* Ge4Se3S in #2, point defect In_Ge, ordered alloy, 2i site coordinated by 1 S and 2 Se, mean distance 2.53 Å: DD-RSH-CAM In–S nearest-neighbour bond length for charge +1 2.57 Å, off-center displacement of In (charge state +1) 0.14 Å, In–S nearest-neighbour bond length for charge 0 2.65 Å, off-center displacement of In (charge state 0) 0.21 Å, In–S nearest-neighbour bond length for charge -1 2.77 Å, off-center displacement of In (charge state -1) 0.34 Å